Simulation summary

Crystal	Symmetry	Functional	Result
Zn3Al2S6	R3	r²SCAN	electric field gradient V_zz at Zn -4.16 ×10²¹ V/m²; asymmetry parameter of the electric field gradient at Zn 0.46; absolute value of eQV_zz/h at the zinc nucleus 12.3 MHz; highest-frequency Zn NQR line 3.54 MHz
IrTe6Br3	R-3c	r2SCAN+rVV10	electric field gradient V_zz at Te 55.0 ×10²¹ V/m²; asymmetry parameter of the electric field gradient at Te 0.59; electric field gradient V_zz at Br -21.3 ×10²¹ V/m²; asymmetry parameter of the electric field gradient at Br 0.22; absolute value of eQV_zz/h at the bromine nucleus 159 MHz; highest-frequency Br NQR line 80.1 MHz